Simulation summary

When Sc/W co-doped tetragonal HfO2 (P42/nmc) with 12.5% Sc and 6.25% W on the cation sites (stress-free, one quasi-random Hf26Sc4W2O64 cell) is calculated with DFT-HSE06 (remark: the same calculation in r2SCAN+rVV10 missed its lab check; the tetragonal cell is distorted, and is tetragonal only on average), the average clamped static dielectric constant is 33.0, the smallest principal component of the clamped static dielectric tensor is 22.4, the intermediate principal component of the static permittivity tensor (clamped) is 35.9 and the greatest principal value of the static relative permittivity tensor at zero strain change is 40.7.